DFT results

Q: What does PET-OMAD-S (machine-learned potential) give for chalcopyrite-type CuPN$_{2}$?
A: The elastic constant C44 is 114.8 GPa, the Poisson's ratio (Hill average) is 0.306, the longitudinal speed of sound in a polycrystal is 8.045 km/s, the transverse speed of sound in a polycrystal is 4.256 km/s and the elastic Debye temperature is 670.0 K.

Q: What does SevenNet-0 (machine-learned potential) give for Sc₂NaSbO₆ (#146) (using the NaSc₂BiO₆ cell parameters)?
A: The elastic constant C44 is 42.40 GPa, the Poisson's ratio (Hill average) is 0.276, the longitudinal speed of sound in a polycrystal is 6.254 km/s, the transverse speed of sound in a polycrystal is 3.477 km/s and the elastic Debye temperature is 488.3 K.

Q: What does MACE-MPA-0 (machine-learned potential) give for Ba2PtIrSb2 (P-6m2)?
A: The elastic constant C44 is 18.74 GPa, the Poisson's ratio (Hill average) is 0.357, the longitudinal speed of sound in a polycrystal is 3.133 km/s, the transverse speed of sound in a polycrystal is 1.478 km/s and the elastic Debye temperature is 158.8 K.

Q: What does MACE-MPA-0 (machine-learned potential) give for YLuIn2O6 (P-3m1)?
A: The elastic constant C44 is 70.08 GPa, the Poisson's ratio (Hill average) is 0.329, the longitudinal speed of sound in a polycrystal is 5.885 km/s, the transverse speed of sound in a polycrystal is 2.974 km/s and the elastic Debye temperature is 409.1 K.

Task: estimate the PET-OMAD-S (machine-learned potential) result for CdSn$_{3}$S$_{4}$ (R$\bar{3}$m).
Answer: elastic constant C44 32.99 GPa, Poisson's ratio (Hill average) 0.339, longitudinal speed of sound in a polycrystal 4.115 km/s, transverse speed of sound in a polycrystal 2.033 km/s and elastic Debye temperature 240.2 K

Task: estimate the PET-OMat-S (machine-learned potential) result for PbSnTe$_{2}$ (P4/mmm).
Answer: elastic constant C44 9.78 GPa, Poisson's ratio (Hill average) 0.282, longitudinal speed of sound in a polycrystal 2.994 km/s, transverse speed of sound in a polycrystal 1.649 km/s and elastic Debye temperature 168.5 K
Experiment gives Pb0.50Sn0.50Te (alloy, NaCl structure, Fm-3m) a Debye temperature of 181.7 K (from elastic constants, from room-temperature elastic constants).

Task: estimate the PET-OMat-S (machine-learned potential) result for MnFe$_{11}$Co$_{4}$Pd$_{2}$Ni$_{2}$ (I4mm).
Answer: elastic constant C44 105.6 GPa, Poisson's ratio (Hill average) 0.324, longitudinal speed of sound in a polycrystal 5.322 km/s, transverse speed of sound in a polycrystal 2.717 km/s and elastic Debye temperature 396.2 K

Task: estimate the PET-OMat-S (machine-learned potential) result for Rb$_{2}$K$_{2}$MgP$_{2}$ (R$\bar{3}$m).
Answer: elastic constant C44 7.74 GPa, Poisson's ratio (Hill average) 0.255, longitudinal speed of sound in a polycrystal 3.491 km/s, transverse speed of sound in a polycrystal 2.002 km/s and elastic Debye temperature 194.2 K

Task: estimate the MACE-MPA-0 (machine-learned potential) result for Zn$_{4}$BiSe$_{2}$Cl (I4/mmm).
Answer: elastic constant C44 14.28 GPa, Poisson's ratio (Hill average) 0.334, longitudinal speed of sound in a polycrystal 3.562 km/s, transverse speed of sound in a polycrystal 1.776 km/s and elastic Debye temperature 214.6 K

Q: What does PET-MAD-S 1.6 (machine-learned potential) give for SnGe$_{14}$Si (R3m)?
A: The elastic constant C44 is 31.85 GPa, the Poisson's ratio (Hill average) is 0.255, the Vickers hardness (empirical estimate) is 5.318 GPa, the longitudinal speed of sound in a polycrystal is 4.569 km/s, the transverse speed of sound in a polycrystal is 2.619 km/s and the elastic Debye temperature is 302.3 K.

Task: estimate the PET-OMat-S (machine-learned potential) result for In2Ni3As (R-3m).
Answer: elastic constant C44 12.77 GPa, Poisson's ratio (Hill average) 0.423, longitudinal speed of sound in a polycrystal 3.961 km/s, transverse speed of sound in a polycrystal 1.448 km/s and elastic Debye temperature 197.8 K

Q: What does PET-OMAD-S (machine-learned potential) give for Rh$_{3}$Pt$_{5}$ (I$\bar{4}$m2)?
A: The elastic constant C44 is 121.1 GPa, the Poisson's ratio (Hill average) is 0.326, the longitudinal speed of sound in a polycrystal is 4.699 km/s, the transverse speed of sound in a polycrystal is 2.389 km/s and the elastic Debye temperature is 327.6 K.